Computed values

1. Sr3AlO in Pm-3m: r²SCAN volume 28 Å3/atom
2. VMo3 in #225, (110) slab, slab thickness = 8.7 Å: HSE computed band gap 0.0 eV
3. ordered W0.25Mo0.75Ru in #187, (11-20) slab, slab thickness = 4.1 Å: PET-OMAD-S (machine-learned potential) surface energy σ 2.9 J/m2
4. MgAgCu2 in I-4m2: MACE-MPA-0 (machine-learned potential) (remark: without LO-TO splitting) top zone-centre optical mode 259 cm⁻¹
5. Mo2Al in #164, (10-11) slab, slab thickness = 6.6 Å: r2SCAN+SOC computed band gap 0.0 eV
6. Sr2GeAsSb in #2: GGA-PBEsol (remark: doubtful: it relaxed to a cell whose proportions differ from the given one's by over 8%) density of states within about 0.2 eV of the Fermi energy 0.158 states/eV per atom, shear modulus (VRH average) 6.84 GPa, VRH-averaged elastic modulus E 19.00 GPa, Poisson's ratio (Hill) 0.390, polycrystalline longitudinal sound velocity 2.804 km s⁻¹, transverse acoustic velocity v_T in polycrystalline form 1.193 km s⁻¹
7. MgYPt2, (110) thin film, t ≈ 7 Å, outermost Mg atoms replaced with In: r²SCAN WF 3.9 eV
8. RbMnSe2 in #119, (100) slab, slab thickness = 3.9 Å: vdW-DF-cx net magnetization 1.0 Bohr magnetons per atom